At the r²SCAN level, SrAgAl [P21/c] shows a permittivity at 633 nm (ε1) of -9.8 and a permittivity at 633 nm (ε2) of 13.
At the r²SCAN level, Ta2Pd4Pt [C2/m, No. 12] shows a permittivity at 633 nm (ε1) of 14 and a permittivity at 633 nm (ε2) of 24.
According to r²SCAN, La8AuSn2 [C2/m] has a permittivity at 633 nm (ε1) of -5.3 and a permittivity at 633 nm (ε2) of 19.
According to r2SCAN+rVV10, LaCu2Sb2O4S2 [I4/mmm] has a permittivity at 633 nm (ε1) of 7.6 and a permittivity at 633 nm (ε2) of 3.2.